DFT results

Q: What does r2SCAN+rVV10 give for BaPtS₂ in P4/mbm, no. 127 (remark: without LO-TO splitting)?
A: The ω_max(Γ) is 344 cm-1.

Q: What does r²SCAN give for O₉PrTa₃ in Cmmm, no. 65 (remark: without LO-TO splitting)?
A: The ω_max(Γ) is 984 cm-1.

Task: estimate the r2SCAN+rVV10 result for aluminium orthophosphate (AlPO₄) in C222₁, no. 20 (remark: without LO-TO splitting).
Answer: ω_max(Γ) 1210 cm-1

Task: estimate the r2SCAN+rVV10 result for PtRb₂Se₂ in Immm, no. 71 (remark: without LO-TO splitting).
Answer: ω_max(Γ) 216 cm-1